Simulation summary

At the MACE-MPA-0 (machine-learned potential) level, α-TiPd (+0.5% uniaxial strain along [001]) shows an elastic strain energy of 0.183 meV/atom and a σ_uniaxial (tensile > 0) of 0.758 GPa.